First-principles data

With r²SCAN+rVV10+SOC, we obtain for Cd₃ZnSe₃Te (No. 6) (remark: doubtful: it includes the strain energy of another functional's geometry) a formation enthalpy of -0.7 eV atom⁻¹.

With BLYP, we obtain for ScAgLiAl (F-43m) a formation enthalpy of -0.4 eV atom⁻¹.

With r2SCAN, we obtain for Ba₂HgAs₂ (barium mercury arsenide) (No. 36) a formation enthalpy of -1.1 eV atom⁻¹.

With r2SCAN, we obtain for intermetallic Li₆Cu₂In (No. 71) a formation enthalpy of -0.1 eV atom⁻¹.

With WC, we obtain for CuSiF6 (P-1) (remark: doubtful: it includes the strain energy of another functional's geometry) a formation enthalpy of -2.4 eV atom⁻¹.

With HSE06, we obtain for RuCoGe₂Si₂ (No. 166) (remark: doubtful: it includes the strain energy of another functional's geometry) a formation enthalpy of -0.2 eV atom⁻¹.

With MACE-MPA-0+D3(BJ) (machine-learned potential), we obtain for C₂H₈Cl₂N₄Te₂Zn (No. 2) a formation enthalpy of -0.4 eV atom⁻¹.

With MACE-MPA-0 (machine-learned potential), we obtain for BaZrSn₂O₆ (barium zirconium tin oxide) (No. 99) a formation enthalpy of -2.4 eV atom⁻¹.

Calculations on HgCdSTe (No. 160) with vdW-DF2 yield a formation enthalpy of -0.2 eV atom⁻¹.

Calculations on intermetallic ScIrCo₂ (No. 123) with LDA yield a formation enthalpy of -0.3 eV atom⁻¹.

With MACE-MPA-0 (machine-learned potential), we obtain for Sr₂HfH₈ (strontium hafnium hydride) (No. 12) a formation enthalpy of -0.3 eV atom⁻¹.

Calculations on intermetallic Pd₂InSn (No. 47) with PBEsol yield a formation enthalpy of -0.3 eV atom⁻¹.

Calculations on RbK₃Ga₄H₄ (rubidium potassium gallium hydride) (No. 6) with PBEsol yield a formation enthalpy of -0.2 eV atom⁻¹.

Calculations on intermetallic Lu₂Pt₃PdGa₂ (No. 156) with r2SCAN yield a formation enthalpy of -1.1 eV atom⁻¹.

With HSE06, we obtain for Cu₂CdSnTe₄ (copper cadmium tin telluride) (No. 25) (remark: doubtful: it includes the strain energy of another functional's geometry) a formation enthalpy of -0.3 eV atom⁻¹.

Calculations on Sc₅AgSe₈ (scandium silver selenide) (No. 82) with BEEF-vdW yield a formation enthalpy of -1.5 eV atom⁻¹.

Calculations on intermetallic Ta₃Pd (No. 65) with PBEsol yield a formation enthalpy of -0.2 eV atom⁻¹.

With PBEsol, we obtain for Sr₂CPNIBr (No. 6) a formation enthalpy of -1.2 eV atom⁻¹.

With SevenNet-l3i5 (machine-learned potential), we obtain for Co₄STe₃ (No. 99) (remark: doubtful: it includes the strain energy of another functional's geometry) a formation enthalpy of -0.2 eV atom⁻¹.

Calculations on SrCaPb₂Te₄ (strontium calcium lead telluride) (No. 74) (ordered Imma structure with 46% unlike-atom pairs) with r2SCAN yield a formation enthalpy of -1.2 eV atom⁻¹.

Calculations on intermetallic Mo₃Hg (No. 223) with LDA yield a formation enthalpy of 0.3 eV atom⁻¹.

With r²SCAN+rVV10, we obtain for SnZnSSe (No. 156) a formation enthalpy of -0.6 eV atom⁻¹.

With PBEsol, we obtain for Sc₄GeAsTe₂ (No. 10) a formation enthalpy of -1.2 eV atom⁻¹.

Calculations on cubic ScPb2TaO6 (Fm-3m) with PBEsol yield a formation enthalpy of -2.4 eV atom⁻¹.